Calculations on F absorbed interstitially just beneath the NiAl(110) surface with Al/Ni termination (F coverage of 1.4 atoms/nm², most favorable site at most 2.15 Å beneath the surface) with rev-vdW-DF2 (remark: this method missed its lab check on pure metals) yield an absorption energy (F taken from gaseous HF minus ½ H2, negative if exothermic) of 2.17 eV.
Calculations on subsurface interstitial F under the Ni/Si-terminated NiSi(111) surface (axes b < a < c, 1.3 F atoms/nm², most stable site 2.15 to 4.3 Å deep) with rev-vdW-DF2 (remark: this method missed its lab check on pure metals; a host atom moved far off its site) yield an absorption energy (F taken from gaseous HF minus ½ H2, negative if exothermic) of 2.45 eV and an energy relative to F on the surface of 4.26 eV.
Calculations on subsurface interstitial C under the Rh(110) surface (1.6 C atoms/nm², most stable site up to 2.15 Å deep) with RPBE on rescaled rev-vdW-DF2 geometries (remark: the same calculation in rev-vdW-DF2 missed its lab check on pure metals) yield an absorption energy (C taken from gaseous CH4 minus 2 H2, negative if exothermic) of 1.99 eV and an energy relative to C on the surface of 0.54 eV.
With r²SCAN+rVV10 on rescaled rev-vdW-DF2 geometries, we obtain for atomic carbon incorporated interstitially just below the (111)-oriented Ir surface (C coverage of 1.7 atoms/nm², most favorable site at most 2.15 Å beneath the surface) (remark: the same calculation in rev-vdW-DF2 missed its lab check on pure metals) an absorption energy (C taken from gaseous CH4 minus 2 H2, negative if exothermic) of 3.14 eV and an energy relative to C on the surface of 1.54 eV.
With BEEF-vdW on rescaled rev-vdW-DF2 geometries, we obtain for subsurface interstitial S under the Si-terminated tetragonal MoSi2(112) surface (1.2 S atoms/nm², most stable site up to 2.15 Å deep) (remark: the same calculation in rev-vdW-DF2 missed its lab check on pure metals; metastable, as a structure with a displaced host atom lies over 1 eV lower) an absorption energy (S taken from gaseous H2S minus H2, negative if exothermic) of 3.97 eV and an energy relative to S on the surface of 5.22 eV.
With rev-vdW-DF2, we obtain for atomic oxygen incorporated interstitially just below the (10-10)-oriented Ru surface (1.4 O nm⁻², minimum-energy site for 2.15 Å ≤ depth ≤ 4.3 Å) (remark: this method missed its lab check on pure metals) an absorption energy (O taken from gaseous H2O minus H2, negative if exothermic) of 3.56 eV and an energy relative to O on the surface of 4.04 eV.
With RPBE on rescaled rev-vdW-DF2 geometries, we obtain for interstitial P in the subsurface of Si-terminated CoSi2(111) (2.0 P nm⁻², minimum-energy site for 2.58 Å ≤ depth ≤ 5.16 Å) (remark: the same calculation in rev-vdW-DF2 missed its lab check on pure metals; the thin clean slab is slightly more stable with its upper planes slid; metastable, as a structure with a displaced host atom lies over 1 eV lower) an absorption energy (P taken from gaseous PH3 minus 3/2 H2, negative if exothermic) of 2.88 eV and an energy relative to P on the surface of 3.11 eV.
Calculations on atomic oxygen incorporated interstitially just below the (111)-oriented Pd surface (1.7 O nm⁻², minimum-energy site for 2.15 Å ≤ depth ≤ 4.3 Å) with r²SCAN+rVV10 on rescaled rev-vdW-DF2 geometries (remark: the same calculation in rev-vdW-DF2 missed its lab check on pure metals) yield an absorption energy (O taken from gaseous H2O minus H2, negative if exothermic) of 2.93 eV and an energy relative to O on the surface of 2.06 eV.
With BEEF-vdW on rescaled rev-vdW-DF2 geometries, we obtain for atomic oxygen incorporated interstitially just below the (100)-oriented Cu surface (1.7 O nm⁻², minimum-energy site for 2.15 Å ≤ depth ≤ 4.3 Å) (remark: the same calculation in rev-vdW-DF2 missed its lab check on pure metals) an absorption energy (O taken from gaseous H2O minus H2, negative if exothermic) of 2.33 eV and an energy relative to O on the surface of 1.87 eV.
Calculations on subsurface interstitial H under the Al/Sc-terminated Al3Sc(111) surface (1.1 H atoms/nm², most stable site up to 2.15 Å deep) with r²SCAN+rVV10 on rescaled rev-vdW-DF2 geometries (remark: the same calculation in rev-vdW-DF2 missed its lab check on pure metals) yield an absorption energy (H taken from gaseous ½ H2, negative if exothermic) of 0.19 eV and an energy relative to H on the surface of 0.72 eV.
With BEEF-vdW on rescaled rev-vdW-DF2 geometries, we obtain for subsurface interstitial S under the Si-terminated C54-TiSi2(111) surface (axes a < b < c, 1.5 S atoms/nm², most stable site up to 2.15 Å deep) (remark: the same calculation in rev-vdW-DF2 missed its lab check on pure metals; the clean surface is partly reconstructed; a host atom moved far off its site; metastable, as a structure with a displaced host atom lies lower) an absorption energy (S taken from gaseous H2S minus H2, negative if exothermic) of 2.13 eV and an energy relative to S on the surface of 3.37 eV.
With BEEF-vdW on rescaled rev-vdW-DF2 geometries, we obtain for an interstitial F atom just below the stepped (321) surface of molybdenum (F coverage of 1.8 atoms/nm², most favorable site at most 2.15 Å beneath the surface) (remark: the same calculation in rev-vdW-DF2 missed its lab check on pure metals; a host atom moved far off its site) an absorption energy (F taken from gaseous HF minus ½ H2, negative if exothermic) of 3.58 eV and an energy relative to F on the surface of 5.51 eV.
With rev-vdW-DF2, we obtain for subsurface interstitial H under the W(110) surface (1.8 H atoms/nm², most stable site up to 2.15 Å deep) (remark: this method missed its lab check on pure metals) an absorption energy (H taken from gaseous ½ H2, negative if exothermic) of 1.01 eV and an energy relative to H on the surface of 1.73 eV.